According to hybrid DFT (HSE06), Mg5ZnGe3O12 in P1 (remark: doubtful: it includes the strain energy of another functional's geometry) has a mixing enthalpy with respect to R3̄ Zn₂GeO₄ and R3̄ Mg₂GeO₄ of -1.301 meV atom⁻¹.